{"compound": "Ti2GeSi3", "space_group": "C2, monoclinic", "method": "DFT-LDA", "density of states N(E) averaged over approximately EF ± 0.2 eV [states/eV per atom]": 0.369}
{"compound": "Ge2MoCrTe6", "space_group": "R3, rhombohedral", "system": "sheet, 2 layers", "method": "PBE+D3(BJ)", "density of states N(E) averaged over approximately EF ± 0.2 eV [states/eV per atom]": 0.286, "spin polarization near the Fermi level [%]": 2.76, "maximum site-projected spin moment [μ_B]": 2.852}
{"compound": "Ti2NbN3", "space_group": "I4/mmm, tetragonal", "system": "(001) face, 19.2 Å film", "method": "DFT (PBE)", "density of states N(E) averaged over approximately EF ± 0.2 eV [states/eV per atom]": 0.436}
{"compound": "ZrTiNbN3", "space_group": "P3m1, trigonal", "system": "(11-20) face, 9.3 Å film", "method": "DFT (PBEsol)", "density of states N(E) averaged over approximately EF ± 0.2 eV [states/eV per atom]": 0.448}
{"compound": "RhTe2", "space_group": "Pnnm, orthorhombic", "system": "(100) face, 8.1 Å film", "method": "DFT (PBE)", "density of states N(E) averaged over approximately EF ± 0.2 eV [states/eV per atom]": 0.642}
{"compound": "NbTiO4", "space_group": "Cmmm, orthorhombic", "method": "DFT (PBE)", "density of states N(E) averaged over approximately EF ± 0.2 eV [states/eV per atom]": 0.573}
{"compound": "HfTaNbC3", "space_group": "I4mm, tetragonal", "system": "(110) face, 6.7 Å film", "method": "DFT (PBEsol)", "density of states N(E) averaged over approximately EF ± 0.2 eV [states/eV per atom]": 0.225}
{"compound": "HfTiC2", "space_group": "R-3m, rhombohedral", "system": "(11-20) face, 6.4 Å film", "method": "DFT (PBE)", "remark": "doubtful", "density of states N(E) averaged over approximately EF ± 0.2 eV [states/eV per atom]": 0.191}
{"compound": "CoNi2", "system": "(0001) film, about 12 Å thick ({111} on the underlying cubic axes)", "method": "optB88-vdW", "density of states N(E) averaged over approximately EF ± 0.2 eV [states/eV per atom]": 1.277, "spin polarization near the Fermi level [%]": -75.23, "maximum site-projected spin moment [μ_B]": 1.666}
{"compound": "ZrTaIr2Si2", "space_group": "Pmn2_1, orthorhombic", "system": "(100) face, 5.8 Å film", "method": "r2SCAN meta-GGA", "density of states N(E) averaged over approximately EF ± 0.2 eV [states/eV per atom]": 0.753}
{"compound": "ZrTaS4", "space_group": "P2/m, monoclinic", "system": "sheet, 2 layers", "method": "DFT-LDA", "density of states N(E) averaged over approximately EF ± 0.2 eV [states/eV per atom]": 0.354}
{"compound": "TiCoSi", "space_group": "Pnma, orthorhombic", "system": "(100) face, 12.2 Å film", "method": "RPBE", "density of states N(E) averaged over approximately EF ± 0.2 eV [states/eV per atom]": 0.932}
{"compound": "orthorhombic PtSi", "space_group": "Pnma, orthorhombic", "system": "(001) face, 12.0 Å film", "method": "r2SCAN meta-GGA", "density of states N(E) averaged over approximately EF ± 0.2 eV [states/eV per atom]": 0.264}
{"compound": "Au3Bi", "space_group": "Pmmn, orthorhombic", "method": "DFT-LDA", "density of states N(E) averaged over approximately EF ± 0.2 eV [states/eV per atom]": 0.445}
{"compound": "FeCo3B2", "space_group": "Fmm2, orthorhombic", "system": "(110) face, 5.5 Å film", "method": "r2SCAN meta-GGA", "density of states N(E) averaged over approximately EF ± 0.2 eV [states/eV per atom]": 0.592, "spin polarization near the Fermi level [%]": -44.89, "maximum site-projected spin moment [μ_B]": 2.852}
{"compound": "TaNbCN", "space_group": "R3m, rhombohedral", "system": "(11-20) face, 9.4 Å film", "method": "DFT (PBE)", "density of states N(E) averaged over approximately EF ± 0.2 eV [states/eV per atom]": 0.448}
{"compound": "LaHg2", "space_group": "P6/mmm", "system": "(11-20) surface, 5.0 Å film", "method": "DFT-LDA", "density of states N(E) averaged over approximately EF ± 0.2 eV [states/eV per atom]": 1.295}
{"compound": "MoP", "space_group": "P-6m2, hexagonal", "system": "(11-20) face, 9.6 Å film", "method": "DFT (PBEsol)", "density of states N(E) averaged over approximately EF ± 0.2 eV [states/eV per atom]": 0.907}
{"compound": "TiSi", "system": "(010) film, about 8 Å thick, with W for the outermost Ti", "method": "r2SCAN meta-GGA", "density of states N(E) averaged over approximately EF ± 0.2 eV [states/eV per atom]": 0.618}
{"compound": "KFe2As2", "space_group": "I4/mmm, tetragonal", "system": "(101) face, 7.2 Å film", "method": "DFT (PBE)", "density of states N(E) averaged over approximately EF ± 0.2 eV [states/eV per atom]": 0.750, "spin polarization near the Fermi level [%]": -49.97, "maximum site-projected spin moment [μ_B]": 2.255}
{"compound": "B2 NiAl", "space_group": "Pm-3m, cubic", "method": "DFT (PBE)", "density of states N(E) averaged over approximately EF ± 0.2 eV [states/eV per atom]": 0.413, "mean Fermi velocity ⟨vF⟩ [10⁵ m/s]": 7.012}
{"compound": "HfTiN2", "space_group": "P4/mmm, tetragonal", "system": "(110) face, 11.1 Å film", "method": "DFT (PBEsol)", "density of states N(E) averaged over approximately EF ± 0.2 eV [states/eV per atom]": 0.404}
{"compound": "Ga2InAsSb2", "space_group": "I-4m2, tetragonal", "method": "DFT (PBEsol)", "density of states N(E) averaged over approximately EF ± 0.2 eV [states/eV per atom]": 0.386}
{"compound": "SrAl2Si2", "space_group": "P-3m1, trigonal", "system": "(10-11) face, 13.0 Å film", "method": "PW91", "remark": "doubtful", "density of states N(E) averaged over approximately EF ± 0.2 eV [states/eV per atom]": 0.060}